Calculated properties

bare monoclinic HfO2(001), etch step *HfF + HF(g) → *HfF-F + H (on 1 O), where F is shared with Hf (HF splitting its H-F bond; once the site has reacted with 1 HF), 1.06 nm² cell by rev-vdW-DF2//r2SCAN+rVV10 (remark: not checked against measurements; the surface is metastable, as it has a lower form) → E_ads before reaction (negative = bound) -0.32 eV, reaction energy from the separated reactants to the product -2.29 eV
Si(110) surface with each topmost Si atom bonded to one H atom, etch step (*Si)(*SiH)2Si• + HCl(g) → (*Si)(*SiH)2SiCl + H(g) (the dangling bond taking Cl from HCl), 1.25 nm² cell by rev-vdW-DF2//r2SCAN+rVV10 (remark: not checked against measurements) → adsorption energy E_ads before reaction (negative = exothermic) -0.25 eV, reaction energy from separated reactants to separated products 0.43 eV
mono-H-terminated diamond(100)-(2×1) with one H per dimer atom, etch step (*C)2(*CH)CH + HCl(g) → (*C)2CHCl + *CH2 (HCl breaking the C-C dimer bond), 1.01 nm² cell by HSE06-D3(BJ)//r2SCAN+rVV10 with a CCSD(T) cluster correction (remark: not checked against measurements) → adsorption energy E_ads before reaction (negative = exothermic) -0.16 eV, reaction energy from separated reactants to product 1.51 eV
non-crystalline SiO2 with 4.1 F atoms per square nanometre, ligand transfer F* + AlH(CH3)2 → H* + AlF(CH3)2, which hands H to a top Si atom (originally bonded to 3 O and 1 F), 1.45 nm² cell by RPBE//r2SCAN+rVV10 (remark: not checked against measurements; one patch of a glass that a learned potential made; the surface is metastable, as it has a lower form) → E_ads before reaction (negative = bound) 0.05 eV, reaction energy from the separated reactants to the separated products -0.60 eV, reaction energy before product desorption, relative to the separated reactants -0.43 eV, product desorption energy -0.18 eV
bixbyite Y2O3(111) ALD starting surface with 3.1 bridging hydroxyls (OH) per nm², reaction O-Y(C5H5)2* + H2O → O-Y(C5H5)(OH)* + CpH (co-reactant's ligand exchange; following O-H* + YCp3 → O-Y(C5H5)2* + CpH; the grafted Y is bonded to one O and one OH of the surface), 1.94 nm² cell by RPBE//r2SCAN+rVV10 (remark: not checked against measurements) → E_ads before reaction (negative = bound) -0.54 eV, reaction energy from separated reactants to separated products -0.57 eV, energy of reaction from isolated reactants to isolated products, at the best site identified -0.75 eV, reaction energy ΔE, separated reactants → adsorbed products (before desorption) -0.15 eV, desorption energy of the gaseous product -0.42 eV
(10-10) surface of fluorinated wurtzite-type ZnO, 11.9 F atoms/nm², ligand transfer F* + SiI4 → I* + SiFI3, which hands I to a top Zn atom (originally bonded to 4 F and 1 O), 1.34 nm² cell by HSE06-D3(BJ)//r2SCAN+rVV10 (remark: not checked against measurements; the surface is metastable, as it has a lower form) → E_ads before reaction (negative = bound) -0.85 eV, reaction energy from the separated reactants to the separated products -1.37 eV, reaction energy before product desorption, relative to the separated reactants -2.13 eV, product desorption energy 0.76 eV
β-Si3N4(0001) surface with 6.0 NH2 groups and 6.0 NH groups per nm², etch step (*N)2(*NH)ZrF + HF(g) → (*N)2ZrF2···*NH2 (HF adding across the Zr-N back bond (to *NH); Zr in place of the reacting Si atom; the site also has a dative bond to *NH), 1.50 nm² cell by r2SCAN+rVV10 (remark: not checked against measurements) → adsorption energy E_ads before reaction (negative = exothermic) -0.81 eV, reaction energy from separated reactants to product -1.77 eV
Si0.5Ge0.5(100)-(2×1):H (one H per dimer atom), etch step (*Ge)2(*SiH)Ge• + NF3(g) → (*Ge)2(*SiH)GeF + NF2(g) (the dangling bond taking F from NF3), 1.22 nm² cell by HSE06-D3(BJ)//r2SCAN+rVV10 with a ωB97M-V cluster correction (remark: not checked against measurements; one random arrangement of the alloy) → adsorption energy E_ads before reaction (negative = exothermic) -0.14 eV, reaction energy from separated reactants to separated products -2.29 eV, energy of the adsorbed products relative to the separated reactants -2.44 eV, desorption energy of the gas-phase product 0.15 eV
otherwise H-covered GaN(0001), reaction H2O(g) + CH3* → OH* + CH4(g) (exchange with a surface group; the molecule's H atom bonds to the surface group's C atom, and the rest of the molecule stays on the surface) at a surface Ga atom, H on three top atoms in four, a neighbouring Ga bears H, 1.05 nm² cell by HSE06-D3(BJ)//r2SCAN+rVV10 (remark: not checked against measurements) → E_ads before reaction (negative = bound) -1.33 eV, reaction energy from separated reactants to separated products -0.48 eV, reaction energy ΔE, separated reactants → adsorbed products (before desorption) -0.87 eV, desorption energy of the gaseous product 0.39 eV
clean (-111) face of m-ZrO2, reaction N2H4 → NHNH2* + H* (dissociative adsorption), 1.33 nm² cell by HSE06-D3(BJ)//r2SCAN+rVV10 (remark: not checked against measurements) → adsorption energy E_ads of the reactant (negative = exothermic) -1.87 eV, reaction energy relative to the separated reactants -1.16 eV, ΔE_rxn relative to the separated reactants, best site found -1.69 eV
(000-1)-oriented 4H-SiC in which every outermost carbon atom carries one hydrogen atom, etch step (*Si)3CH + H(g) → (*Si)2CH2 + *Si• (H• breaking the C-Si back bond, from the C side), 0.98 nm² cell by rev-vdW-DF2//r2SCAN+rVV10 (remark: not checked against measurements; on the hexagonally stacked one of this polytype's two terraces) → adsorption energy E_ads before reaction (negative = exothermic) -0.09 eV, reaction energy from separated reactants to product 0.22 eV
hydroxylated anatase TiO2(001) with 4.7 terminal OH/nm², reaction O-Ti(C5Me5)(OMe)2* + H2O → O-Ti(C5Me5)(OH)(OMe)* + MeOH (co-reactant's ligand exchange; following O-H* + Ti(C5Me5)(OMe)3 → O-Ti(C5Me5)(OMe)2* + MeOH; the grafted Ti is bonded to one O of the surface), 1.28 nm² cell by r2SCAN+rVV10 (remark: not checked against measurements) → E_ads before reaction (negative = bound) -0.90 eV, reaction energy from separated reactants to separated products 0.01 eV, reaction energy ΔE, separated reactants → adsorbed products (before desorption) -0.28 eV, desorption energy of the gaseous product 0.29 eV
adsorbate-free zinc-blende ZnS(110) surface, etch step SF4(g) → F (on 1 Zn) + SF3 (on 1 S and 1 Zn) (SF4 breaking its S-F bond), 1.22 nm² cell by r2SCAN+rVV10 (remark: not checked against measurements) → E_ads before reaction (negative = bound) -0.70 eV, reaction energy from the separated reactants to the product -0.13 eV
hydroxylated hexagonal La2O3(0001) surface with 10.0 OH/nm², reaction OH* + H2S → SH* + H2O (surface group's replacement), 1.20 nm² cell by ωB97M-V//r2SCAN+rVV10 (remark: not checked against measurements) → E_ads before reaction (negative = bound) -0.37 eV
defective α-AlF3(01-12) surface with one AlF3 added as an ad-unit, ligand transfer F* + BCl3 → Cl* + BFCl2, which hands Cl to the added Al atom (originally bonded to 5 F; already with 1 Cl in place of as many F), 1.92 nm² cell by rev-vdW-DF2//r2SCAN+rVV10 (remark: not checked against measurements) → E_ads before reaction (negative = bound) -0.84 eV, reaction energy from the separated reactants to the separated products -0.05 eV, reaction energy before product desorption, relative to the separated reactants -0.54 eV, product desorption energy 0.49 eV
pristine β-Ga2O3(010), etch step *Ga + *OH + HCl(g) → *Ga-Cl + H2O(g) (HCl turning OH into H2O; once the site has reacted with 1 HCl), 1.37 nm² cell by rev-vdW-DF2//r2SCAN+rVV10 (remark: not checked against measurements; the surface is metastable, as it has a lower form) → adsorption energy E_ads before reaction (negative = exothermic) -0.26 eV, reaction energy from separated reactants to separated products 0.03 eV, energy of the adsorbed products relative to the separated reactants -1.20 eV
bixbyite In2O3(111) ALD starting surface with 3.4 bridging hydroxyls (OH) per nm², reaction O-H* + ZrCp(NMe2)3 → O-Zr(C5H5)(NMe2)2* + HNMe2 (first ligand exchange), 1.78 nm² cell by rev-vdW-DF2//r2SCAN+rVV10 (remark: not checked against measurements) → E_ads before reaction (negative = bound) -1.21 eV, reaction energy from separated reactants to separated products -0.61 eV, energy of reaction from isolated reactants to isolated products, at the best site identified -1.48 eV, reaction energy ΔE, separated reactants → adsorbed products (before desorption) -1.43 eV, desorption energy of the gaseous product 0.83 eV
hydroxylated rutile SnO2(110) at terminal and bridging OH coverages of 4.7 and 4.7 per nm², reaction O-H* + SnH4 → O-SnH3* + H2 (first ligand exchange), 1.29 nm² cell by r2SCAN+rVV10 (remark: not checked against measurements; sensitive to the slab's thickness) → E_ads before reaction (negative = bound) -0.30 eV, reaction energy from separated reactants to separated products -0.19 eV, energy of reaction from isolated reactants to isolated products, at the best site identified -0.37 eV, reaction energy ΔE, separated reactants → adsorbed products (before desorption) -0.27 eV, desorption energy of the gaseous product 0.08 eV
hydroxylated α-Al2O3(0001), with 15.3 bridging OH per nm², reaction O-H* + Ta(OEt)5 → O-Ta(OEt)4* + EtOH (first ligand exchange), 1.37 nm² cell by r2SCAN+rVV10 (remark: not checked against measurements) → adsorption energy E_ads of the reactant (negative = exothermic) -2.12 eV, reaction energy from separated reactants to separated products -0.48 eV, energy of reaction ΔEr at the most favourable site studied (reactants and products both separated) -1.34 eV, ΔE (separated reactants → adsorbed products, before desorption) -2.12 eV, desorption energy of the gas-phase product 1.64 eV
(-111) surface of β-ZrF4, ligand transfer F* + SnCl4 → Cl* + SnFCl3, which hands Cl to a top Zr atom (originally bonded to 6 F), 1.80 nm² cell by HSE06-D3(BJ)//r2SCAN+rVV10 (remark: not checked against measurements) → E_ads before reaction (negative = bound) -0.65 eV, reaction energy from the separated reactants to the separated products 0.62 eV, reaction energy before product desorption, relative to the separated reactants -0.18 eV, product desorption energy 0.80 eV
clean GaSb(110), etch step *SbH + HCl(g) → Cl (on 1 Ga) + *SbH-H (HCl splitting its H-Cl bond; once the site has reacted with 1 HCl), 1.58 nm² cell by RPBE//r2SCAN+rVV10 (remark: not checked against measurements) → adsorption energy E_ads before reaction (negative = exothermic) -0.10 eV, reaction energy from separated reactants to product 0.00 eV
ZnF2(110), ligand transfer F* + HCOOH → HCOO* + HF, which hands HCOO to a top Zn atom (originally bonded to 5 F), 1.65 nm² cell by ωB97M-V//r2SCAN+rVV10 (remark: not checked against measurements) → E_ads before reaction (negative = bound) -1.34 eV, reaction energy before product desorption, relative to the separated reactants -0.81 eV, reaction energy with the surface in its lowest-energy configuration found, separated reactants to separated products -0.62 eV
otherwise H-terminated Ge(110), reaction BCl3(g) → BCl2* + Cl* (dissociative adsorption) at two bonded surface atoms (bare Ge and bare Ge), 1.36 nm² cell by HSE06-D3(BJ)//r2SCAN+rVV10 (remark: not checked against measurements) → E_ads before reaction (negative = bound) -0.47 eV, reaction energy relative to the separated reactants -1.62 eV
clean AlAs(110) slab, reaction GeH4(g) → GeH3* + H* (dissociative adsorption; GeH3 goes to the Al atom and H to the As atom) at two bonded surface atoms (bare Al and bare As), 1.36 nm² cell by r2SCAN+rVV10 (remark: not checked against measurements) → adsorption energy E_ads of the reactant (negative = exothermic) -0.46 eV, reaction energy relative to the separated reactants -0.02 eV, ΔE_rxn relative to the separated reactants, best site found -0.83 eV
monolayer MoS2, with one top S in 16 missing, reaction TiCl4 → TiCl3* + Cl* (dissociative adsorption), 1.40 nm² cell by r2SCAN+rVV10 (remark: not checked against measurements) → E_ads before reaction (negative = bound) -0.48 eV, ΔE_rxn from the separated reactants to the product, at the most favourable site found 0.11 eV
otherwise hydrogen-terminated Ge(001) 2x1 surface, reaction Ge2H6(g) → Ge2H5* + H* (dissociative adsorption; Ge2H5 goes to the Ge atom and H to the Sn atom) at the two atoms of one dimer (bare Ge and bare Sn), 2.56 nm² cell by rev-vdW-DF2//r2SCAN+rVV10 (remark: not checked against measurements) → E_ads before reaction (negative = bound) -0.48 eV, reaction energy relative to the separated reactants -1.12 eV
amorphous AlOF, ligand transfer F* + In(CH3)3 → CH3* + InF(CH3)2, which hands CH3 to a top Al atom (originally bonded to 4 F and 2 O), 1.39 nm² cell by HSE06-D3(BJ)//r2SCAN+rVV10 (remark: not checked against measurements; one site of one small amorphous model; the starting site has a lower form) → E_ads before reaction (negative = bound) -1.53 eV, reaction energy from the separated reactants to the separated products 0.92 eV, reaction energy before product desorption, relative to the separated reactants -0.06 eV, product desorption energy 0.97 eV
clean cobalt (0001) surface, reaction AlMe2(OiPr) → AlMe(OiPr)* + Me* (dissociative adsorption), 0.84 nm² cell by RPBE//r2SCAN+rVV10 (remark: not checked against measurements) → E_ads before reaction (negative = bound) -0.07 eV, reaction energy relative to the separated reactants -0.24 eV, ΔE_rxn from the separated reactants to the product, at the most favourable site found -0.33 eV
pristine InAs(110) surface, reaction WF6 → WF5* + F* (dissociative adsorption), 1.57 nm² cell by rev-vdW-DF2//r2SCAN+rVV10 (remark: not checked against measurements) → E_ads before reaction (negative = bound) -0.40 eV, reaction energy relative to the separated reactants -0.03 eV
clean InP(110) slab, reaction In(CH3)3(g) → In(CH3)2* + CH3* (dissociative adsorption; In(CH3)2 goes to the P atom and CH3 to the In atom) at two top atoms that face each other across a trough (bare In and bare P), 1.47 nm² cell by r2SCAN+rVV10 (remark: not checked against measurements) → adsorption energy E_ads of the reactant (negative = exothermic) -1.41 eV, reaction energy relative to the separated reactants -1.41 eV
2×2 In adatom structure of clean InN(0001), reaction HCl(g) → Cl* + H* (dissociative adsorption; Cl goes to the In adatom and H to the In rest atom) at an adatom and the nearest rest atom (bare In and bare In), 1.30 nm² cell by rev-vdW-DF2//r2SCAN+rVV10 (remark: not checked against measurements; its electronic state is in doubt; the path was followed in a higher electronic state; the surface has already gained unpaired spins) → E_ads before reaction (negative = bound) -0.23 eV
GaF3(01-12) (5-fold-coordinated site), ligand transfer F* + B(CH3)3 → CH3* + BF(CH3)2, which hands CH3 to a top Ga atom (originally bonded to 5 F), 2.01 nm² cell by ωB97M-V//r2SCAN+rVV10 (remark: not checked against measurements) → E_ads before reaction (negative = bound) -0.74 eV, reaction energy from the separated reactants to the separated products -0.08 eV, reaction energy before product desorption, relative to the separated reactants -1.20 eV, product desorption energy 1.11 eV